## α-lead fluoride, (001) surface plane, 11.5 Å thick layer
PBEsol results
E_surf: 0.2 J/m2

## HfZr3C2N2 (C2)
r²SCAN+rVV10 results
remark: doubtful: it includes the strain energy of another functional's geometry
energy of mixing ΔE_mix (reference states: HfZr3N4 and HfZr3C4, both in space group I4/mmm): -65.62 meV/atom

## BiPbP12 (P-1)
PBEsol results
formation energy: 0.1 eV per atom

## Hf5ZrTiN7 (R3m)
PBE results
formation energy: -1.7 eV per atom